DFT results

La4AuBr5 (space group C2/m) by r²SCAN -> electronic DOS in a window of about ±0.2 eV centered on the Fermi energy 0.498 states/eV per atom
NaMg2InSe4 (space group I-42m) by PBEsol+D3 -> calculated bandgap energy 2.00 eV
Nb2Ru (space group I4/mmm), (001) surface, 4.8 Å film by GGA-PBEsol -> WF 3.71 eV
BaAg2VSeS3 (space group P1) by SevenNet-l3i5 (machine-learned potential) -> θD from elastic constants 172.7 K